{"formula": "monoclinic HfO₂(001) hydroxylated to 7.6 bridged OH groups/nm²", "case": "surface Hf atom (bonded to 6 O; 1.5 Å below the adsorbate-free surface's top heavy atom) beside the adsorbed product of the step O-H* + (O)2Hf(NEtMe)2* → (O)3Hf(NEtMe)* + HNEtMe (earlier: Hf(NEtMe)4 binds at O-H and loses NEtMe as HNEtMe, then the grafted group loses NEtMe as HNEtMe to another O-H), areal coverage of 0.95 per square nanometer", "xc": "HSE06 ΔSCF on r²SCAN+rVV10 geometries", "remark": "its lab check passed, but had no case like this; the product may have lower forms; less sure for a transition metal in a compound", "Hf 4f7/2 binding energy shift relative to the substrate peak [eV]": -0.46}